{"compound": "gas-phase ion-pair formation e⁻ + MoO2Cl2(thf) → MoOCl2(thf)⁺ + O⁻ + e⁻", "system": "thf: tetrahydrofuran", "method": "PBE0-D3(BJ)//ωB97X-D3(BJ)", "remark": "not checked against measurements", "thermochemical threshold Eth(0 K) [eV]": 11.13}
{"compound": "TiTaN2", "space_group": "I4_1/amd", "system": "Ga_N, an ordered alloy", "method": "PBEsol on r²SCAN geometries", "remark": "not checked against measurements", "solution energy of Ga relative to bulk Ga and N2 [eV]": 7.07}
{"compound": "Si vacancy near the buried interface between amorphous SiO2 (top) and amorphous InGaZnO4 (bottom)", "system": "1.8 Å into the amorphous SiO2 from interface 1", "method": "TASK", "remark": "one site in one model; a metastable level in HSE06; the defect moves or rebonds away from this site; includes a wider rearrangement of the stack; an unsure charge correction; the same calculation in HSE06 missed its lab check", "(-2/-3) charge transition level above the a-InGaZnO4 VBM [eV]": 1.85, "(-3/-4) charge transition level above the a-InGaZnO4 VBM [eV]": 0.47}
{"compound": "amorphous In-Ga-O with In:Ga = 1:1", "system": "O atom (bonded to 1 In and 2 Ga; 3.15 Å from the defect) at an O vacancy (charge +2; the missing O was bonded to 2 In and 1 Ga; nearest metals In at 2.1 Å, In at 2.7 Å, Ga at 3.0 Å, Ga at 3.0 Å and Ga at 3.2 Å)", "method": "r²SCAN", "remark": "not checked against measurements; a learned potential made the glass; includes a lasting rearrangement of the glass; without the cell's charged background, about 0.2 eV higher per unit of positive charge; with the core hole its sign may differ", "initial-state contribution to the O 1s binding energy shift from the average over O atoms in the defect-free film [eV]": -0.33, "ΔEB(O 1s, initial state) with respect to the same site in the defect-free cell [eV]": 0.16}
{"compound": "polar Pca2₁ Hf0.5Zr0.5O2 containing Zn on 3.12% of cation sites together with compensating O-site vacancies on 1.56% of O sites", "system": "(111) film at +2% biaxial strain, one quasi-random Zr16Hf15ZnO63 cell, uniform polarization reversal with the polar and spacer layers swapping roles", "method": "r²SCAN+rVV10", "mean displacement of the anion sublattice relative to the cation sublattice [Å]": 0.499, "Z* of an anion averaged over its travel [e]": -1.95}
{"compound": "bixbyite In2O3", "system": "Ga_In, S6-symmetric In site, neutral", "method": "HSE06 (partly with r²SCAN force constants) + T-matrix", "remark": "not checked against measurements", "lowest-lying phonon scattering resonance frequency, phase-shift derived, sharp or broad [THz]": 3.9}
{"compound": "a shorted capacitor of wurtzite Al0.75Y0.25N (0001) between Hf-ended HfN(111) electrodes", "system": "8 cation planes thick, ordered alloy with zigzag chains of the rarer cation, rock-salt HfN strained to fit the film, abrupt single-domain model, planes counted from the interface that the polarization points away from", "method": "r²SCAN+rVV10", "remark": "not checked against measurements", "out-of-plane polar off-centering of cations relative to anions in cation plane 1 [Å]": 0.57, "out-of-plane polar off-centering of cations relative to anions in cation plane 2 [Å]": 0.59, "out-of-plane polar off-centering of cations relative to anions in cation plane 3 [Å]": 0.58, "out-of-plane polar off-centering of cations relative to anions in cation plane 4 [Å]": 0.58, "out-of-plane polar off-centering of cations relative to anions in cation plane 5 [Å]": 0.58, "out-of-plane polar off-centering of cations relative to anions in cation plane 6 [Å]": 0.58}
{"compound": "gas-phase reaction AuMe3(CNMe) → AuMe3 + CNMe", "system": "CNMe: methyl isocyanide", "method": "a collision-limit estimate on r²SCAN-D4//PBE0-D3(BJ)", "remark": "not checked against measurements", "log10 of the upper limit to the high-pressure-limit rate constant (s⁻¹) at 200 °C": 2.0, "log10 of the upper limit to the high-pressure-limit rate constant (s⁻¹) at 300 °C": 4.8, "log10 of the upper limit to the high-pressure-limit rate constant (s⁻¹) at 400 °C": 6.8}
{"compound": "formation of SiF2(OH)2 and GeH4 from HF and SiF(OH)2(GeH3) in aqueous solution", "system": "undissociated molecules at 1 mol/L in pure water, no explicit solvent", "method": "ωB97M-V/C-PCM//B3LYP-D4", "remark": "checked against only a few measurements", "reaction free energy at 25 °C [kJ mol⁻¹]": -141.4}
{"compound": "Co_i in amorphous Ta2O5", "system": "charge +1, mean over cells' lowest sites", "method": "r²SCAN", "remark": "a learned potential made the glass", "atoms-in-molecules (AIM) charge on Co [e]": 1.00, "total magnetic moment [μ_B]": 2}
{"compound": "the aqueous reaction HF + AlCl2(NH2)(H2O) → NH3 + AlFCl2(H2O)", "system": "undissociated molecules at 1 mol/L in pure water, no explicit solvent", "method": "DLPNO-CCSD(T)/CBS//B3LYP-D4 plus ωB97M-V/SMD solvation", "remark": "checked against only a few measurements; the continuum hydrates HF too weakly", "reaction free energy at 25 °C [kJ mol⁻¹]": -19.5}
{"compound": "wurtzite AlN", "system": "(Mg_Al–Mg_Al) defect complex, in its lowest form at each charge", "method": "HSE06", "remark": "not checked against measurements", "ΔE^f (q = 0, hydrostatic, ΔV/V0 = -1.5%) [meV]": 208, "ΔE^f (q = 0, hydrostatic, ΔV/V0 = +1.5%) [meV]": -210, "formation enthalpy change of the defect in charge state 0 with -2% equibiaxial strain in the (001) plane [meV]": 671, "formation enthalpy change of the defect in charge state 0 with +2% equibiaxial strain in the (001) plane [meV]": -720, "strain-induced shift in formation energy for the lowest-energy defect orientation, uniaxial stress along [100], -1% strain, q = 0 [meV]": 119, "strain-induced shift in formation energy for the lowest-energy defect orientation, uniaxial stress along [100], +1% strain, q = 0 [meV]": -133}
{"compound": "reaction MoH2(EtCp)2* → MoH(EtCp)2* + H* on Mo(110) precovered with 9.1 CO per nm²", "system": "1.75 nm² cell", "method": "RPBE//rev-vdW-DF2", "remark": "an adsorbate's ring lies on the surface, and has nearly left its metal; an adsorbed state may be short-lived; the reactant is unbound in this method, so this means little", "forward activation barrier from the adsorbed reactant [eV]": 0.33}
{"compound": "grain boundary diffusion of S along the Σ7 (321)[-111] symmetric tilt boundary in fcc Ir", "method": "PBEsol", "remark": "the same calculation in r2SCAN missed its lab check", "activation energy Q for diffusion parallel to [-111], incl. any defect formation [eV]": 2.26, "activation energy Q for diffusion parallel to [1-45], incl. any defect formation [eV]": 2.81, "activation energy difference relative to bulk diffusion, along the easiest direction [eV]": -0.76, "activation energy in the easiest direction minus the bulk value, plus the segregation energy [eV]": -2.79}
{"compound": "clean GaN(10-10) surface", "system": "ordered monolayer of the phosphonic acid C10H6F17O3P (R-PO(OH)2 → RPO3H* + H*, R = 1H,1H,2H,2H-perfluorodecyl, H* on a surface anion), 2.43 molecules per nm², 2 per cell", "method": "BEEF-vdW on rev-vdW-DF2 geometries", "remark": "this kind of calculation missed its lab check; such changes were mostly too negative; protons moved, so the layer isn't quite the equation's product", "vacuum level shift ΔE_vac on coating, excluding band bending [eV]": 1.43}
{"compound": "[AsO(C6H4O2)(OH)]²⁻ dianion in the aqueous phase", "system": "trigonal pyramidal, singlet, ligand bound by 1 phenolic O; ligand, in any protonation state: catecholate", "method": "B3LYP-D4/C-PCM with no outer waters", "largest harmonic wavenumber [cm-1]": 3186}
{"compound": "substitutional P on the Al site at the Σ5(210)[001] symmetric tilt grain boundary of CsCl-type NiAl", "system": "2.73 solute atoms per nm²", "method": "PBEsol + Landauer transport", "remark": "the same calculation in r2SCAN missed its lab check on pure metals' clean boundaries; may not be converged", "change in specific resistance relative to the clean grain boundary [fΩ m²]": 0.033, "resistance-area product [fΩ m²]": 0.816, "mean electron reflection probability [%]": 45.5, "G/A (Landauer) [×10¹⁵ S/m²]": 0.5573}
{"compound": "amorphous In-Zn-O with In:Zn = 5:1", "system": "In atom (bonded to 4 O and 1 H; to 5 O without the defect; 1.94 Å from the defect) at an O vacancy holding one H (charge +1; as H on metal; the missing O was bonded to 3 In; nearest metals In at 1.9 Å, In at 2.0 Å, In at 2.1 Å, Zn at 3.5 Å and In at 3.5 Å)", "method": "r²SCAN", "remark": "such values missed their lab check, which had only other elements; a learned potential made the glass", "quadrupole coupling constant C_Q of ¹¹⁵In [MHz]": -170, "asymmetry parameter of the nuclear quadrupole interaction": 0.74}
{"compound": "Ru(0001), with a quarter layer of O in hcp hollows (2×2)", "system": "band of the antisymmetric C-H stretch of CH3 bonded to Al (2 modes per cell) at the reacting site after the step AlMe3 → AlMe2* + Me*, 1.0 nm² cell", "method": "PBEsol", "remark": "the product may have lower forms", "d_avg of the bonds involved in the stretching mode [Å]": 1.104}
{"compound": "amorphous In-Ga-Zn oxide (In:Ga:Zn = 1:3:2)", "system": "H atom (of a hydroxyl; nearest O at 0.986 and 1.76 Å; its O has In at 2.09 Å (which has 5 O), In at 2.16 Å (6 O)) at interstitial H (charge +1; as a hydroxyl; nearest metals Ga at 2.4 Å, In at 2.5 Å, In at 2.5 Å, Zn at 2.7 Å and Ga at 2.9 Å)", "method": "HSE06 on r²SCAN geometries", "remark": "such values missed their lab check, which had only other elements; a learned potential made the glass", "C_Q(²H) [MHz]": 0.225, "asymmetry parameter of the nuclear quadrupole interaction": 0.12}
{"compound": "originally bare (010) face of alpha-MoO3 after uptake of 7.0 HBr molecules per square nanometer", "system": "1.29 nm² cell", "method": "r²SCAN+rVV10", "remark": "a rebuilt layer, which a real surface needn't reach; the slab may be too thin", "shift of the vacuum level from the unmodified surface, relative to the potential deep in the slab [eV]": -1.37}
{"compound": "amorphous Ga-Zn-O with Ga:Zn = 5:1", "system": "O atom (bonded to 3 Ga; 2.79 Å from the defect) at interstitial H (charge -1; as a hydroxyl; nearest metals Zn at 2.2 Å, Ga at 2.6 Å, Ga at 2.7 Å, Ga at 2.8 Å and Ga at 2.9 Å)", "method": "r²SCAN", "remark": "not checked against measurements; a learned potential made the glass; metals trap two of the electrons; includes a lasting rearrangement of the glass; without the cell's charged background, about 0.2 eV higher per unit of positive charge; with the core hole its sign may differ", "initial-state contribution to the O 1s binding energy shift from the average over O atoms in the defect-free film [eV]": -0.50, "ΔEB(O 1s, initial state) with respect to the same site in the defect-free cell [eV]": -0.16}
{"compound": "ScAl", "space_group": "Pm-3m", "system": "Nb_Sc", "method": "r²SCAN", "partial charge on niobium from Bader analysis [e]": -0.24, "magnetic moment on the Nb atom [μ_B]": 0, "relaxation volume [Å³]": -6.5, "shortest niobium-aluminum distance [Å]": 2.86, "shortest niobium-scandium distance [Å]": 3.34}
{"compound": "Co at the coincidence interface of Cu(111) with two sheets of 2H-MoS2", "system": "one solute atom per 1.04 nm², matched at 19:12 surface cells, rotated by 6.6°, MoS2 strained by -0.2% and -0.2%", "method": "rev-vdW-DF2", "remark": "not checked against measurements; an idealized interface, with no sites tried inside the MoS2", "E_seg at the most favorable segregation site, relative to a substitutional site in bulk Cu (negative if bound) [eV]": -0.32}